Formula, Symmetry, System, Functional, Result
Co7Al, Im-3m, "double counting: fixed, bands: r2scan, kelvin: 600", r2SCAN+DMFT at 600 K with a fixed double counting, "spectral weight on magnetic ions normalised to the total at the poorer edge of the DMFT energy gap, assigned 0 if there is no gap or a broad band sets it 0.00 %; mean persistent Co moment (DMFT) 0.83 μ_B"
Bi2Po2Te(0001), R3m, -, r2SCAN+rVV10, surface energy γ 0.19 J/m^2
FeNiB, Fmmm, -, r2SCAN meta-GGA, shear modulus 117 GPa; E 302 GPa
LaBiFe2O6, Pmc21, -, r2SCAN meta-GGA, compression modulus 177 GPa
ZnInPTe, Pmn21, -, HSE06 hybrid DFT, theoretical min. direct gap 1.67 eV
Rb2PbAc6SnTe6, Fm-3m, -, r2SCAN+rVV10, theoretical density 6.89 g cm⁻³; energy above the convex hull of competing phases 30 meV per atom; cohesive energy (E_coh) 4.43 eV atom⁻¹; total density of states (TDOS) at E_F 0.04 per eV per atom
RbOs(BO3)2, R-3, -, HSE06 hybrid DFT, theoretical min. direct gap 2.74 eV
Cu2FeAlO5, P-1, -, r2SCAN+U, theoretical density 5.17 g cm⁻³; energy above the convex hull of competing phases 53 meV per atom